Computed values

Compound & Symmetry & System & Functional & Vacuum work function [eV] \\
\hline
HfTiMoNi & - & (110) thin film, about 9 Å thick, with Pt for the outermost Ni & HSE06 & 4.5 \\
BaRu$_2$Ge$_2$ & #70 & (010) surface, 13.1 Å film & HSE06 & 3.8 \\